Computed values

D022 NbPd3 (space group I4/mmm); r2SCAN (remark: not checked against measurements); Nb s contribution to the projected density of states at the Fermi level: 4 %; Nb p contribution to the projected density of states at the Fermi level: 2 %; Nb d-orbital share of the PDOS at E_F: 56 %; Pd s contribution to the projected density of states at the Fermi level: 5 %; Pd p contribution to the projected density of states at the Fermi level: 6 %; Pd d-orbital share of the PDOS at E_F: 28 %
Ti2AlC MAX phase (space group P63/mmc); r2SCAN (remark: not checked against measurements); C p contribution to the projected density of states at the Fermi level: 2 %
LiRhGa2 (space group Fm-3m); r2SCAN (remark: not checked against measurements); Li s contribution to the projected density of states at the Fermi level: 1 %; Li p contribution to the projected density of states at the Fermi level: 1 %; Rh s contribution to the projected density of states at the Fermi level: 2 %; Rh p contribution to the projected density of states at the Fermi level: 2 %; Rh d-orbital share of the PDOS at E_F: 38 %; Ga s contribution to the projected density of states at the Fermi level: 7 %
Heusler Ru2NbAl; r2SCAN (remark: not checked against measurements; it has a gap in HSE06, so may be no metal); Al p contribution to the projected density of states at the Fermi level: 11 %; Al d-orbital share of the PDOS at E_F: 1 %; Nb p contribution to the projected density of states at the Fermi level: 1 %; Nb d-orbital share of the PDOS at E_F: 45 %; Ru p contribution to the projected density of states at the Fermi level: 5 %; Ru d-orbital share of the PDOS at E_F: 36 %
Hf2PbC (space group P63/mmc); r2SCAN (remark: not checked against measurements); C p contribution to the projected density of states at the Fermi level: 4 %
Heusler LiAg2In (space group Fm-3m); r2SCAN (remark: not checked against measurements); Li s contribution to the projected density of states at the Fermi level: 4 %; Li p contribution to the projected density of states at the Fermi level: 3 %; Ag s contribution to the projected density of states at the Fermi level: 9 %; Ag p contribution to the projected density of states at the Fermi level: 7 %; Ag d-orbital share of the PDOS at E_F: 11 %; In s contribution to the projected density of states at the Fermi level: 7 %
CaCu5-type LaCu5; r2SCAN (remark: not checked against measurements); La s contribution to the projected density of states at the Fermi level: 3 %; La p contribution to the projected density of states at the Fermi level: 1 %; La d-orbital share of the PDOS at E_F: 34 %; La-f fraction of the projected DOS at the Fermi energy: 2 %; Cu s contribution to the projected density of states at the Fermi level: 21 %; Cu p contribution to the projected density of states at the Fermi level: 13 %
CaZn5 (space group P6/mmm); r2SCAN (remark: not checked against measurements); Ca s contribution to the projected density of states at the Fermi level: 5 %; Ca p contribution to the projected density of states at the Fermi level: 3 %; Ca d-orbital share of the PDOS at E_F: 17 %; Zn s contribution to the projected density of states at the Fermi level: 14 %; Zn p contribution to the projected density of states at the Fermi level: 58 %; Zn d-orbital share of the PDOS at E_F: 2 %
Pt5AgSi (space group P4/mmm); r2SCAN (remark: not checked against measurements); Si p contribution to the projected density of states at the Fermi level: 6 %
MnP-type PdSi (space group Pnma); r2SCAN (remark: not checked against measurements); Si s contribution to the projected density of states at the Fermi level: 12 %; Si p contribution to the projected density of states at the Fermi level: 46 %; Si d-orbital share of the PDOS at E_F: 1 %; Pd s contribution to the projected density of states at the Fermi level: 2 %; Pd p contribution to the projected density of states at the Fermi level: 3 %; Pd d-orbital share of the PDOS at E_F: 37 %
Li2PdGa (space group F-43m); r2SCAN (remark: not checked against measurements); Li s contribution to the projected density of states at the Fermi level: 6 %; Li p contribution to the projected density of states at the Fermi level: 4 %; Pd s contribution to the projected density of states at the Fermi level: 4 %; Pd p contribution to the projected density of states at the Fermi level: 3 %; Pd d-orbital share of the PDOS at E_F: 21 %; Ga s contribution to the projected density of states at the Fermi level: 4 %
HfIr3 (space group Pm-3m); r2SCAN (remark: not checked against measurements); Hf s contribution to the projected density of states at the Fermi level: 5 %; Hf p contribution to the projected density of states at the Fermi level: 1 %; Hf d-orbital share of the PDOS at E_F: 10 %; Ir s contribution to the projected density of states at the Fermi level: 3 %; Ir p contribution to the projected density of states at the Fermi level: 5 %; Ir d-orbital share of the PDOS at E_F: 77 %
C49 HfSi2 (space group Cmcm); r2SCAN (remark: not checked against measurements); Hf s contribution to the projected density of states at the Fermi level: 1 %; Hf p contribution to the projected density of states at the Fermi level: 1 %; Hf d-orbital share of the PDOS at E_F: 54 %; Si s contribution to the projected density of states at the Fermi level: 6 %; Si p contribution to the projected density of states at the Fermi level: 33 %; Si d-orbital share of the PDOS at E_F: 4 %
PtPb (space group P63/mmc); r2SCAN (remark: not checked against measurements); Pt s contribution to the projected density of states at the Fermi level: 8 %; Pt p contribution to the projected density of states at the Fermi level: 2 %; Pt d-orbital share of the PDOS at E_F: 33 %; Pb s contribution to the projected density of states at the Fermi level: 13 %; Pb p contribution to the projected density of states at the Fermi level: 44 %
CaCu2Si2 (space group I4/mmm); r2SCAN (remark: not checked against measurements); Si s contribution to the projected density of states at the Fermi level: 5 %; Si p contribution to the projected density of states at the Fermi level: 56 %; Si d-orbital share of the PDOS at E_F: 1 %
Ti2Rh (space group I4/mmm); r2SCAN (remark: not checked against measurements); Ti s contribution to the projected density of states at the Fermi level: 4 %; Ti p contribution to the projected density of states at the Fermi level: 7 %; Ti d-orbital share of the PDOS at E_F: 69 %; Rh s contribution to the projected density of states at the Fermi level: 3 %; Rh p contribution to the projected density of states at the Fermi level: 4 %; Rh d-orbital share of the PDOS at E_F: 13 %
B20 CoSi (space group P213); r2SCAN (remark: not checked against measurements); Co s contribution to the projected density of states at the Fermi level: 1 %; Co p contribution to the projected density of states at the Fermi level: 1 %; Co d-orbital share of the PDOS at E_F: 83 %; Si s contribution to the projected density of states at the Fermi level: 2 %; Si p contribution to the projected density of states at the Fermi level: 12 %
ZrP (space group Fm-3m); r2SCAN (remark: not checked against measurements); Zr s contribution to the projected density of states at the Fermi level: 1 %; Zr p contribution to the projected density of states at the Fermi level: 1 %; Zr d-orbital share of the PDOS at E_F: 80 %; P s contribution to the projected density of states at the Fermi level: 1 %; P p contribution to the projected density of states at the Fermi level: 13 %; P d-orbital share of the PDOS at E_F: 4 %
Li2AgAl (space group F-43m); r2SCAN (remark: not checked against measurements); Li s contribution to the projected density of states at the Fermi level: 7 %; Li p contribution to the projected density of states at the Fermi level: 6 %; Ag s contribution to the projected density of states at the Fermi level: 4 %; Ag p contribution to the projected density of states at the Fermi level: 5 %; Ag d-orbital share of the PDOS at E_F: 6 %; Al s contribution to the projected density of states at the Fermi level: 5 %
LuGe2 (space group Cmcm); r2SCAN (remark: not checked against measurements); Lu s contribution to the projected density of states at the Fermi level: 1 %; Lu p contribution to the projected density of states at the Fermi level: 1 %; Lu d-orbital share of the PDOS at E_F: 41 %; Ge s contribution to the projected density of states at the Fermi level: 5 %; Ge p contribution to the projected density of states at the Fermi level: 52 %; Ge d-orbital share of the PDOS at E_F: 1 %
YNi4B (space group P6/mmm); r2SCAN (remark: not checked against measurements); B p contribution to the projected density of states at the Fermi level: 10 %
SrCu2Si2 (space group I4/mmm); r2SCAN (remark: not checked against measurements); Sr s contribution to the projected density of states at the Fermi level: 2 %; Sr p contribution to the projected density of states at the Fermi level: 1 %; Sr d-orbital share of the PDOS at E_F: 8 %; Cu s contribution to the projected density of states at the Fermi level: 2 %; Cu p contribution to the projected density of states at the Fermi level: 6 %; Cu d-orbital share of the PDOS at E_F: 17 %
NaCl-type YS; r2SCAN (remark: not checked against measurements); Y s contribution to the projected density of states at the Fermi level: 2 %; Y p contribution to the projected density of states at the Fermi level: 1 %; Y d-orbital share of the PDOS at E_F: 83 %; S s contribution to the projected density of states at the Fermi level: 1 %; S p contribution to the projected density of states at the Fermi level: 8 %; S d-orbital share of the PDOS at E_F: 5 %
Heusler MgNi2In; r2SCAN (remark: not checked against measurements); In p contribution to the projected density of states at the Fermi level: 21 %
FeB-type HfSi (space group Pnma); r2SCAN (remark: not checked against measurements); Hf s contribution to the projected density of states at the Fermi level: 1 %; Hf p contribution to the projected density of states at the Fermi level: 2 %; Hf d-orbital share of the PDOS at E_F: 77 %; Si s contribution to the projected density of states at the Fermi level: 1 %; Si p contribution to the projected density of states at the Fermi level: 15 %; Si d-orbital share of the PDOS at E_F: 3 %
Cr3Si-type Mo3Si; r2SCAN (remark: not checked against measurements); Si p contribution to the projected density of states at the Fermi level: 6 %; Si d-orbital share of the PDOS at E_F: 1 %; Mo s contribution to the projected density of states at the Fermi level: 2 %; Mo p contribution to the projected density of states at the Fermi level: 3 %; Mo d-orbital share of the PDOS at E_F: 88 %
NiSi (space group Pmmn), axes labelled so that a is shorter than b; r2SCAN (remark: not checked against measurements); Ni s contribution to the projected density of states at the Fermi level: 2 %; Ni p contribution to the projected density of states at the Fermi level: 4 %; Ni d-orbital share of the PDOS at E_F: 52 %; Si s contribution to the projected density of states at the Fermi level: 10 %; Si p contribution to the projected density of states at the Fermi level: 31 %; Si d-orbital share of the PDOS at E_F: 1 %
LaPd (space group Cmcm); r2SCAN (remark: not checked against measurements); Pd d-orbital share of the PDOS at E_F: 8 %
MgCu2 (space group Fd-3m); r2SCAN (remark: not checked against measurements); Mg s contribution to the projected density of states at the Fermi level: 14 %; Mg p contribution to the projected density of states at the Fermi level: 16 %; Cu s contribution to the projected density of states at the Fermi level: 18 %; Cu p contribution to the projected density of states at the Fermi level: 32 %; Cu d-orbital share of the PDOS at E_F: 21 %
D022 TaPd3; r2SCAN (remark: not checked against measurements); Ta s contribution to the projected density of states at the Fermi level: 4 %; Ta p contribution to the projected density of states at the Fermi level: 3 %; Ta d-orbital share of the PDOS at E_F: 45 %; Pd s contribution to the projected density of states at the Fermi level: 6 %; Pd p contribution to the projected density of states at the Fermi level: 10 %; Pd d-orbital share of the PDOS at E_F: 31 %
CaPd2P2 (space group I4/mmm); r2SCAN (remark: not checked against measurements); Ca s contribution to the projected density of states at the Fermi level: 1 %; Ca p contribution to the projected density of states at the Fermi level: 1 %; Ca d-orbital share of the PDOS at E_F: 6 %; Pd s contribution to the projected density of states at the Fermi level: 3 %; Pd p contribution to the projected density of states at the Fermi level: 4 %; Pd d-orbital share of the PDOS at E_F: 40 %
Pd5ZnP (space group P4/mmm); r2SCAN (remark: not checked against measurements); P s contribution to the projected density of states at the Fermi level: 2 %; P p contribution to the projected density of states at the Fermi level: 17 %